First-principles data

clean TiN(100), Mo(CO)6 adsorbed on a full inhibitor layer of butanethiol (bound by BuSH → C4H9S* + ½ H2; 5.6 per nm²), less one molecule per cell,, simulation cell cross-section 1.78 nm²
functional: r²SCAN+rVV10
remark: the reference layer relaxed to a lower form
smallest separation between an O atom of the molecule and an H atom of an inhibitor: 2.43 Å
z(Mo, precursor) − z(top heavy atom, undisturbed layer): 2.5 Å
net Bader charge on the adsorbed molecule: -0.02 e

bare Ru(0001) slab, tricarbonyl(trimethylenemethane)ruthenium adsorbed on a full inhibitor layer of (3-aminopropyl)triethoxysilane (bound by APTES → SiC9H22NO3* + ½ H2; 1.3 per nm²), simulation cell cross-section 1.57 nm²
functional: r²SCAN+rVV10
remark: it binds more strongly between the inhibitors
smallest separation between an O atom of the molecule and an H atom of an inhibitor: 2.55 Å
z(Ru, precursor) − z(top heavy atom, undisturbed layer): -0.2 Å
net Bader charge on the adsorbed molecule: -0.04 e

bare Co(0001) slab, tricarbonyl(trimethylenemethane)ruthenium adsorbed on a full inhibitor layer of butanal (bound by butanal → C4H7O* + ½ H2; 6.1 per nm²), less one molecule per cell,, simulation cell cross-section 1.47 nm²
functional: r²SCAN+rVV10
remark: the reference layer relaxed to a lower form
smallest separation between an O atom of the molecule and an H atom of an inhibitor: 2.62 Å
z(Ru, precursor) − z(top heavy atom, undisturbed layer): 3.5 Å
net Bader charge on the adsorbed molecule: -0.01 e

non-crystalline Al₂O₃ with 7.2 surface OH groups per square nanometer, Mo(CO)6 adsorbed on a full inhibitor layer of octylphosphonic acid (bound by OctPO3H2 → OctPO3H2*; 4.5 per nm²), less one molecule per cell,, simulation cell cross-section 1.11 nm²
functional: r²SCAN+rVV10
remark: one patch of a glass that a learned potential made; the reference layer relaxed to a lower form; the slab has a lower form
smallest separation between an O atom of the molecule and an H atom of an inhibitor: 2.59 Å
z(Mo, precursor) − z(top heavy atom, undisturbed layer): -0.5 Å
net Bader charge on the adsorbed molecule: -0.04 e

a-Si₃N₄ surface bearing 4.3 NH₂ groups and 4.3 NH groups per nm², Mo(CO)6 adsorbed on a full inhibitor layer of octylphosphonic acid (bound by OctPO3H2 + NH2* → PC8H18O3* + NH3; 4.3 per nm²), simulation cell cross-section 1.16 nm²
functional: r²SCAN+rVV10
remark: one patch of a glass that a learned potential made; the slab has a lower form
smallest separation between an O atom of the molecule and an H atom of an inhibitor: 2.55 Å
z(Mo, precursor) − z(top heavy atom, undisturbed layer): 1.3 Å
net Bader charge on the adsorbed molecule: -0.03 e

bare Cu(111), dicarbonyl(cyclopentadienyl)cobalt adsorbed on a full inhibitor layer of butanethiol (bound by BuSH → C4H9S* + ½ H2; 6.1 per nm²), less one molecule per cell,, 1.48 nm² cell
functional: r²SCAN+rVV10
smallest separation between an O atom of the molecule and an H atom of an inhibitor: 2.57 Å
z(Co, precursor) − z(top heavy atom, undisturbed layer): 1.6 Å
net Bader charge on the adsorbed molecule: 0.00 e

non-crystalline SiO₂ with 4.1 surface OH groups per square nanometer, dicarbonyl(methylcyclopentadienyl)(nitrosyl)molybdenum adsorbed on a full inhibitor layer of bis(dimethylamino)dimethylsilane (bound by SiMe2(NMe2)2 + H* → SiC4H12N* + C2H7N; 2.1 per nm²), less one molecule per cell,, simulation cell cross-section 1.45 nm²
functional: r²SCAN+rVV10
remark: one patch of a glass that a learned potential made; the reference layer relaxed to a lower form; the slab has a lower form
smallest separation between an O atom of the molecule and an H atom of an inhibitor: 2.50 Å
z(Mo, precursor) − z(top heavy atom, undisturbed layer): -0.6 Å
net Bader charge on the adsorbed molecule: 0.00 e

bare W(110) slab, (cyclopentadienyl)trimethoxohafnium adsorbed on a full inhibitor layer of butanethiol (bound by BuSH → C4H9S* + ½ H2; 6.1 per nm²), simulation cell cross-section 1.48 nm²
functional: r²SCAN+rVV10
smallest separation between an O atom of the molecule and an H atom of an inhibitor: 2.62 Å
z(Hf, precursor) − z(top heavy atom, undisturbed layer): 3.6 Å
net Bader charge on the adsorbed molecule: 0.00 e

amorphous HfO2 with 6.7 OH per nm², Hf(NO3)4 adsorbed on a full inhibitor layer of bis(dimethylamino)dimethylsilane (bound by SiMe2(NMe2)2 + H* → SiC4H12N* + C2H7N; 1.7 per nm²), 1.19 nm² cell
functional: r²SCAN+rVV10
remark: one patch of a glass that a learned potential made
smallest separation between an O atom of the molecule and an H atom of an inhibitor: 2.36 Å
z(Hf, precursor) − z(top heavy atom, undisturbed layer): 0.5 Å
net Bader charge on the adsorbed molecule: -0.05 e